Computed values

We ran r2SCAN on Ba on Hf's site in monoclinic HfO2 (space group P21/c) (net spin 0 μB at charge 0 and 1 μB at charge -1) (remark: one charge is never the lowest (negative U); such energies were too low in their lab check) and found that its Eem for electron capture at q = 0 (vertical, if radiative) is 0.19 eV.
We ran DD-r²SCAN on interstitial Rh in 4H-SiC (space group P63mc) (net spin 1 μB at charge +2 and 2 μB at charge +1) (remark: the spin is unsure; such values missed their lab check) and found that its Eem for electron capture at q = +2 (vertical, if radiative) is 1.90 eV, its E_opt (vertical), electron photoionization to the conduction band from charge +1 is 2.78 eV, its vertical emission energy for radiative hole capture at charge state +1 is 0.72 eV and its Franck-Condon photoionization energy for hole release from charge +2 is 1.60 eV.
We ran r2SCAN on vanadium (V, which isn't a vacancy) on Si's site in diamond cubic Si (space group Fd-3m) (net spin 1 μB at charge 0 and 2 μB at charge -1) (remark: the spin is unsure; such energies were too low in their lab check) and found that its Eem for electron capture at q = 0 (vertical, if radiative) is 0.65 eV, its E_opt (vertical), electron photoionization to the conduction band from charge -1 is 0.71 eV, its vertical emission energy for radiative hole capture at charge state -1 is 0.07 eV and its Franck-Condon photoionization energy for hole release from charge 0 is 0.13 eV.
When a gold interstitial (Au(i)) in β-Si3N4 (spin magnetic moments of 1 and 0 μB in charge states 0 and -1, respectively) is calculated with r2SCAN (remark: such energies were too low in their lab check), the Eem for electron capture at q = 0 (vertical, if radiative) is 1.44 eV, the E_opt (vertical), electron photoionization to the conduction band from charge -1 is 3.09 eV, the vertical emission energy for radiative hole capture at charge state -1 is 1.89 eV and the Franck-Condon photoionization energy for hole release from charge 0 is 3.55 eV.
When Be on In's site in bixbyite In2O3 (space group Ia-3) (on the In site with 6 O neighbours at a mean 2.19 Å, net spin 1 μB at charge 0 and 0 μB at charge -1) is calculated with HSE06 (remark: the same atoms are lower as another defect; such energies were too low in their lab check), the Eem for electron capture at q = 0 (vertical, if radiative) is 0.31 eV and the E_opt (vertical), electron photoionization to the conduction band from charge -1 is 2.37 eV.
We ran HISS on a hydrogen interstitial (H(i)) in C (space group Fd-3m, No. 227) (spin magnetic moments of 0 and 1 μB in charge states +1 and 0, respectively) (remark: such values missed their lab check) and found that its Eem for electron capture at q = +1 (vertical, if radiative) is 2.96 eV, its E_opt (vertical), electron photoionization to the conduction band from charge 0 is 4.47 eV, its vertical emission energy for radiative hole capture at charge state 0 is 1.55 eV and its Franck-Condon photoionization energy for hole release from charge +1 is 3.06 eV.
When a silicon dopant on a gallium site complexed with the nitrogen vacancy (SiGa–VN) in wurtzite GaN (total magnetic moment 1 μB for q = +3 and 0 μB for q = +2, metastable configuration at q = +3) is calculated with r2SCAN (remark: one charge is never the lowest (negative U); the pair isn't bound at some charges; one charge would lose its carrier to a band; such energies were too low in their lab check), the Eem for electron capture at q = +3 (vertical, if radiative) is 1.95 eV and the Franck-Condon photoionization energy for hole release from charge +3 is 0.41 eV.
When interstitial Au in alpha-quartz SiO2 (space group P3221) (net spin 1 μB at charge +2 and 0 μB at charge +1) is calculated with HSE06 (remark: such energies were too low in their lab check), the Eem for electron capture at q = +2 (vertical, if radiative) is 5.97 eV and the Franck-Condon photoionization energy for hole release from charge +2 is 1.85 eV.
When a cobalt dopant on a silicon site (CoSi) in zinc-blende SiGe (chemically ordered alloy, total spin moment of 2 μ_B in the -1 charge state and 3 μ_B in the -2 charge state) is calculated with DD-r²SCAN (remark: such values missed their lab check), the Eem for electron capture at q = -1 (vertical, if radiative) is 0.37 eV, the E_opt (vertical), electron photoionization to the conduction band from charge -2 is 0.54 eV, the vertical emission energy for radiative hole capture at charge state -2 is 0.56 eV and the Franck-Condon photoionization energy for hole release from charge -1 is 0.73 eV.
We ran HISS on the vacancy (VGe) in alpha-Ge (spin magnetic moments of 2 and 1 μB in charge states -2 and -3, respectively) (remark: the spin is unsure; such values missed their lab check) and found that its Eem for electron capture at q = -2 (vertical, if radiative) is 0.16 eV, its E_opt (vertical), electron photoionization to the conduction band from charge -3 is 0.36 eV, its vertical emission energy for radiative hole capture at charge state -3 is 0.70 eV and its Franck-Condon photoionization energy for hole release from charge -2 is 0.90 eV.
We ran HISS on S on O's site in monoclinic ZrO2 (space group P21/c) (on the O site with 3 Zr neighbours at a mean 2.09 Å, net spin 0 μB at charge +6 and 1 μB at charge +5, in a metastable form at charge +6) (remark: it has rearranged away from the named sites; one charge is never the lowest (negative U); an unsure charge correction; such values missed their lab check) and found that its Eem for electron capture at q = +6 (vertical, if radiative) is 0.97 eV.
We ran HSE06 on interstitial Ir in alpha-Al2O3 (space group R-3c) (net spin 0 μB at charge +1 and 1 μB at charge 0) (remark: one charge is never the lowest (negative U); such energies were too low in their lab check) and found that its Eem for electron capture at q = +1 (vertical, if radiative) is 0.51 eV, its E_opt (vertical), electron photoionization to the conduction band from charge 0 is 4.71 eV, its vertical emission energy for radiative hole capture at charge state 0 is 3.41 eV and its Franck-Condon photoionization energy for hole release from charge +1 is 7.60 eV.